Simulation summary

Crystal	Space group	Functional	Result
Ti$_{4}$Al$_{2}$CN	P-3m1	r²SCAN	unscreened intraband plasma energy 3.34 eV; lowest of the three principal unscreened plasma energies 2.67 eV; position of the lowest plasmon resonance 15.99 eV; percentage of solar radiation absorbed by an opaque slab 48 %; visible light transmittance of a 10 nm film 26 %; bandwidth of hyperbolic dispersion 0.00 eV
HfMn$_{2}$	R-3m	r²SCAN	unscreened intraband plasma energy 3.47 eV; lowest of the three principal unscreened plasma energies 3.26 eV; position of the lowest plasmon resonance 8.93 eV; percentage of solar radiation absorbed by an opaque slab 43 %; visible light transmittance of a 10 nm film 20 %; bandwidth of hyperbolic dispersion 0.00 eV
NbFe3B2	Cmmm	r²SCAN	unscreened intraband plasma energy 4.11 eV; lowest of the three principal unscreened plasma energies 3.11 eV; position of the lowest plasmon resonance 22.53 eV; percentage of solar radiation absorbed by an opaque slab 41 %; visible light transmittance of a 10 nm film 21 %; bandwidth of hyperbolic dispersion 0.00 eV
La$_{8}$IrZn$_{2}$	C2/m	r²SCAN	unscreened intraband plasma energy 2.26 eV; lowest of the three principal unscreened plasma energies 1.97 eV; position of the lowest plasmon resonance 10.87 eV; −ε$_{1}$/ε$_{2}$ at 633 nm 0.43; percentage of solar radiation absorbed by an opaque slab 35 %; visible light transmittance of a 10 nm film 21 %
SrSc$_{2}$In$_{3}$	P4/mmm	r²SCAN	unscreened intraband plasma energy 3.33 eV; lowest of the three principal unscreened plasma energies 2.13 eV; position of the lowest plasmon resonance 11.78 eV; −ε$_{1}$/ε$_{2}$ at 633 nm 0.09; percentage of solar radiation absorbed by an opaque slab 42 %; visible light transmittance of a 10 nm film 25 %
V$_{4}$AuSiC$_{2}$	P-6m2	r²SCAN	unscreened intraband plasma energy 3.45 eV; lowest of the three principal unscreened plasma energies 3.04 eV; position of the lowest plasmon resonance 13.23 eV; −ε$_{1}$/ε$_{2}$ at 633 nm 0.27; percentage of solar radiation absorbed by an opaque slab 41 %; visible light transmittance of a 10 nm film 25 %
ordered Sc$_{2}$Sn$_{0.5}$Si$_{0.5}$C	P-6m2	r²SCAN	unscreened intraband plasma energy 4.79 eV; lowest of the three principal unscreened plasma energies 0.50 eV; position of the lowest plasmon resonance 14.19 eV; interband transition threshold 0.55 eV; −ε$_{1}$/ε$_{2}$ at 633 nm 0.06; percentage of solar radiation absorbed by an opaque slab 47 %
Y$_{2}$Cu$_{3}$AuGe$_{4}$	P-4m2	r²SCAN	unscreened intraband plasma energy 4.51 eV; lowest of the three principal unscreened plasma energies 4.16 eV; position of the lowest plasmon resonance 15.19 eV; −ε$_{1}$/ε$_{2}$ at 633 nm 0.05; percentage of solar radiation absorbed by an opaque slab 40 %; visible light transmittance of a 10 nm film 23 %